DFT results

- the gas-phase reaction ZnCl(NHMe) → ZnHCl + HN=CH2: PBE0-D3(BJ) magnitude of the imaginary frequency at the transition state 692 cm⁻¹, r‡(C···H), breaking 1.673 Å, r‡(Zn···N), breaking 2.018 Å, length of the incipient Zn-H bond at the first-order saddle point 1.666 Å
- gas-phase reaction TeH(iPr) → TeH2 + propene: PBE0-D3(BJ) magnitude of the imaginary frequency at the transition state 155 cm⁻¹, r‡(C···H), breaking 1.132 Å, r‡(Te···C), breaking 3.647 Å, length of the incipient Te-H bond at the first-order saddle point 2.451 Å
- gas-phase reaction GaH2Me → GaH + CH4: PBE0-D3(BJ) magnitude of the imaginary frequency at the transition state 1244 cm⁻¹, r‡(Ga···H), breaking 1.531 Å, r‡(Ga···C), breaking 2.307 Å, length of the incipient C-H bond at the first-order saddle point 1.784 Å
- the gas-phase reaction Si5H12 + H2O → Si(SiH3)3(OH) + SiH4: PBE0-D3(BJ) magnitude of the imaginary frequency at the transition state 354 cm⁻¹, r‡(O···H), breaking 1.048 Å, breaking Si-Si bond length in the transition state 2.890 Å, length of the incipient Si-H bond at the first-order saddle point 2.104 Å, length of the incipient Si-O bond at the first-order saddle point 1.883 Å
- gas-phase reaction In(OMe)3 + NH3 → In(NH2)(OMe)2 + MeOH: PBE0-D3(BJ) magnitude of the imaginary frequency at the transition state 1053 cm⁻¹, r‡(N···H), breaking 1.324 Å, r‡(In···O), breaking 2.190 Å, length of the incipient O-H bond at the first-order saddle point 1.193 Å, length of the incipient In-N bond at the first-order saddle point 2.159 Å
- gas-phase reaction Sn(OMe)4 + H2S → Sn(OMe)3(SH) + MeOH: PBE0-D3(BJ) magnitude of the imaginary frequency at the transition state 658 cm⁻¹, r‡(S···H), breaking 1.517 Å, r‡(Sn···O), breaking 2.042 Å, length of the incipient O-H bond at the first-order saddle point 1.359 Å, length of the incipient Sn-S bond at the first-order saddle point 2.708 Å
- gas-phase reaction Pt(dmap)2 + H2O → Pt(OH)(dmap) + Hdmap, dmap: 1-dimethylamino-2-propoxo: PBE0-D3(BJ) magnitude of the imaginary frequency at the transition state 569 cm⁻¹, r‡(O···H), breaking 1.177 Å, r‡(Pt···O), breaking 2.487 Å, length of the incipient O-H bond at the first-order saddle point 1.207 Å, length of the incipient Pt-O bond at the first-order saddle point 2.487 Å
- gas-phase reaction BiH2I → BiH + HI: ωB97M-V (remark: spin-contaminated) magnitude of the imaginary frequency at the transition state 460 cm⁻¹, r‡(Bi···H), breaking 2.163 Å, r‡(Bi···I), breaking 3.369 Å, length of the incipient I-H bond at the first-order saddle point 1.740 Å